Computed values

At the r²SCAN+rVV10 level, the band of the free N-H stretch of hydrogen-bonded NH2 bonded to Hf and Si (one mode per cell) at the reacting site after the step N-H* + HfCl4 → N-HfCl3* + HCl on β-Si3N4(10-10) with 4.5 NH2 and 4.5 NH per nm² (1.3 nm² cell) (remark: such values missed their lab check in r2SCAN+rVV10; the product may have lower forms) shows a harmonic wavenumber of 3473 cm-1 and a harmonic wavenumber with D in place of H of 2538 cm-1.
According to RPBE at r²SCAN's lattice, Be on Ga's site next to a vacancy of N in wurtzite GaN [P63mc] (charge +2, Cs symmetry, local vibrational mode: the 3rd highest of 5, in a phonon gap) (remark: its lab check passed, but had no case like this) has a harmonic wavenumber of 456 cm-1.
At the r²SCAN+rVV10 level, the band of the C-C stretch of CH3 bonded to C (one mode per cell) at the reacting site before the step O-H* + O-ZnEt* → (O)2Zn* + C2H6 (earlier: ZnEt2 binds at O-H and loses Et as C2H6) on a-InGaZnO4 (6.9 OH/nm²) (cell area 1.2 nm²) (remark: such values missed their lab check in r2SCAN+rVV10; one small patch, and a learned potential made the glass) shows a harmonic wavenumber of 1016 cm-1 and a harmonic wavenumber with D in place of H of 887 cm-1.
According to rev-vdW-DF2, the band of the bend of OH bonded to three La (mixed with the Hf-O stretch of O bonded to Hf and three La; skeletal bend at La bonded to eight O; the 2nd highest in wavenumber of 3 such; one mode per cell) at the reacting site after the step O-HfCl3* + H2O → O-HfCl2(OH)* + HCl (earlier: HfCl4 binds at O-H and loses Cl as HCl) on hydroxylated hexagonal La2O3(0001), with 10.0 OH per nm² (1.2 nm² cell) (remark: such values missed their lab check in r2SCAN+rVV10; one of several forms of this termination; the product may have lower forms; less sure, as it couples to atoms that were held) has a harmonic wavenumber of 636 cm-1.
At the PBEsol level, the band of the bend of SiH bonded to two Ge and Si (one mode per cell) at the reacting site after the step SiH2* → SiH* + H* (bridging neighbouring atoms of two dimers in one row (Ge and Ge)) on Si(001)-(2×1) with its outermost layer of Ge, otherwise bare (cell area 2.4 nm²) (remark: the product may have lower forms) shows a harmonic wavenumber of 577 cm-1.
According to r²SCAN+rVV10, the band of the rock of CH2 bonded to C and N (mixed with the rock of CH3 bonded to C; 2 modes per cell) at the reacting site after the step O-H* + SiMe3(NEt2) → O-SiMe2(NEt2)* + CH4 on amorphous SiO2 with 4.1 OH per nm² (1.5 nm² cell) (remark: such values missed their lab check in r2SCAN+rVV10; one small patch, and a learned potential made the glass; the product may have lower forms) has a harmonic wavenumber (intensity-weighted mean) of 787 cm-1 and a harmonic wavenumber with D in place of H of 587 cm-1.
At the r2SCAN level, the Si–Si complex (Si(Ga)–Si(Ga)) in GaP (gallium monophosphide) (charge 0, Cs symmetry, local vibrational mode: the 4th highest of 6, shared by the defect's Si and Si) (remark: the structure may be metastable in r2SCAN) shows a harmonic wavenumber of 454 cm-1 and a harmonic wavenumber (³⁰Si in place of ²⁸Si at both of the defect's Si) of 445 cm-1.
According to PBEsol, the band of the in-plane vibration of H bonded to three Mo (mixed with the up-and-down vibration of H bonded to three Mo; the lower in wavenumber of 2 such; one mode per cell) at the reacting site before the step Et* + H* → C2H6 (earlier: C2H6 dissociates at a bond to H) on pristine Mo(110) (cell area 1.1 nm²) (remark: such values missed their lab check in r2SCAN+rVV10) has a harmonic wavenumber of 846 cm-1.
According to RPBE at r²SCAN's lattice, Si on Sb's site next to a vacancy of Sb in zinc-blende GaSb [F-43m] (charge 0, C1 symmetry, local vibrational mode: the highest of 3) has a harmonic wavenumber (64-site cell, one k-point) of 375 cm-1.
At the PBEsol at r²SCAN's lattice level, Mg on Si's site next to interstitial O in 4H-SiC [P63mc] (4H polytype, charge +1, Cs symmetry, local vibrational mode: the only one, mainly a stretch of C-O) shows a harmonic wavenumber of 1280 cm-1.
At the r²SCAN+rVV10 level, a gain peak (mostly the antisymmetric C-H stretch of CH3 bonded to N; the higher in wavenumber of 2 such) in the infrared difference spectrum (after less before, reacting groups only, field normal to the surface, 20 cm-1 line width) of the step Ti(NMe2)4 → Ti(NMe2)3* + NMe2* on pristine Ru(0001) (cell area 1.0 nm²) (remark: such values missed their lab check in r2SCAN+rVV10; the product may have lower forms) shows a harmonic wavenumber of 3035 cm-1.
At the r2SCAN level, In on Ge's site next to Si on Ge's site in diamond-cubic Ge [Fd-3m] (at the measured lattice, charge -1, C3v symmetry, local vibrational mode: the 2nd highest of 2, mainly a stretch of In-Si) shows a harmonic wavenumber of 378 cm-1, a harmonic wavenumber (64-site cell, one k-point) of 366 cm-1 and a harmonic wavenumber (³⁰Si in place of ²⁸Si at the defect's Si) of 368 cm-1.
At the HSE06 at r²SCAN's lattice level, the N–Al complex (N(O)–Al(Sn)) in rutile tin(IV) oxide [P42/mnm] (charge +4, C1 symmetry, local vibrational mode: the highest of 6 found about its light atoms) (remark: its lab check passed, but had no case like this; the defect has a further local mode, which wasn't calculated) shows a harmonic wavenumber of 1376 cm-1.
At the RPBE at r²SCAN's lattice level, the N–Al complex (N(O)–Al(Ge)) in tetragonal germanium(IV) oxide (charge +4, C1 symmetry, local vibrational mode: the highest of 4 found about its light atoms) (remark: its lab check passed, but had no case like this; the defect has a further local mode, which wasn't calculated; further local modes may be missing) shows a harmonic wavenumber of 1213 cm-1.
According to PBEsol, the band of the bend of CH bonded to two C and Rh (mixed with the bend of CH bonded to two C and Ru; the 6th highest in wavenumber of 6 such; 4 modes per cell) at the reacting site after the step RuCp2 → Ru(C5H5)* + C5H5* on pristine Rh(111) (cell area 1.0 nm²) (remark: such values missed their lab check in r2SCAN+rVV10; the product may have lower forms) has a harmonic wavenumber (intensity-weighted mean) of 761 cm-1.
At the HSE06 at r²SCAN's lattice level, the H–Mg complex (H(i)–Mg(Hf)) in polar orthorhombic hafnium(IV) oxide [Pca21] (charge -1, C1 symmetry, local vibrational mode: the 2nd highest of 2, a bend or wag of H across its bond to O) shows a harmonic wavenumber of 923 cm-1.
At the r2SCAN level, the F–Sn complex (F(i)–Sn(Ge)) in zincblende GeSi (an ordered alloy, charge +1, C1 but nearly Cs symmetry, local vibrational mode: the 4th highest of 5 found about its light atoms, in a phonon gap) (remark: its lab check passed, but had no case like this; the defect has a further local mode, which wasn't calculated) shows a harmonic wavenumber of 335 cm-1.
At the rev-vdW-DF2 level, the band of the antisymmetric deformation of CH3 bonded to N (3 modes per cell) at the reacting site after the step SiMe3(NMe2) → SiMe3* + NMe2* on bare InP(110) (1.5 nm² cell) (remark: the product may have lower forms) shows a harmonic wavenumber (intensity-weighted mean) of 1441 cm-1.
At the r²SCAN+rVV10 level, the band of the bend of IrH bonded to 9 Ir and Si (mixed with the Si-Cl stretch of Cl bonded to Ir and Si; the lower in wavenumber of 2 such; one mode per cell) at the reacting site before the step SiH2Cl* → SiH2* + Cl* (earlier: SiH2Cl2 dissociates at its bond to Cl) on pristine Ir(111) (cell area 1.0 nm²) (remark: such values missed their lab check in r2SCAN+rVV10; one H had left the Si atom beforehand, which the equation doesn't show) shows a harmonic wavenumber of 368 cm-1 and a harmonic wavenumber with D in place of H of 267 cm-1.
At the RPBE at r²SCAN's lattice level, the S–Mg complex (S(O)–Mg(Ga)) in beta-gallium sesquioxide [C2/m] (charge +3, at a 6-fold site of Ga and a 3-fold site of O, C1 symmetry, local vibrational mode: the 2nd highest of 2, mainly a stretch of O-S) (remark: its lab check passed, but had no case like this; may lie within the host's longitudinal optical band) shows a harmonic wavenumber of 804 cm-1.
At the RPBE at r²SCAN's lattice level, As on Ga's site next to B on Ga's site in zinc-blende GaAs [F-43m] (charge 0, Cs symmetry, local vibrational mode: the highest of 3) shows a harmonic wavenumber (64-site cell, one k-point) of 549 cm-1.
According to PBEsol, the band of the bend of CH bonded to two C and Ru (the 4th highest in wavenumber of 5 such; 2 modes per cell) at the reacting site after the step O-H* + RuCp2 → O-Ru(C5H5)* + CpH on hydroxylated (0001) surface of α-Al2O3 at a bridging OH coverage of 15.3 nm⁻² (cell area 1.4 nm²) (remark: such values missed their lab check in r2SCAN+rVV10; the product may have lower forms) has a harmonic wavenumber (intensity-weighted mean) of 847 cm-1.
According to PBEsol, the Re–N complex (Re(Mo)–N(S)) in 2H-moly disulfide [P63/mmc] (2H polytype, at the measured lattice, charge 0, Cs symmetry, local vibrational mode: the highest of 4) has a harmonic wavenumber of 579 cm-1.
According to RPBE at r²SCAN's lattice, P on Te's site next to a vacancy of Te in ZnTe [F-43m] (charge +1, Cs symmetry, local vibrational mode: the 3rd highest of 4, mainly a stretch of Zn-P) has a harmonic wavenumber (64-site cell, one k-point) of 316 cm-1.
According to RPBE at r²SCAN's lattice, the vacancy–O complex (V(Al)–O(As)) in AlAs (aluminium arsenide) (charge 0, C3v symmetry, local vibrational mode: the highest of 5, 2-fold degenerate) (remark: the ground state's spin is unsure) has a harmonic wavenumber (64-site cell, one k-point) of 470 cm-1.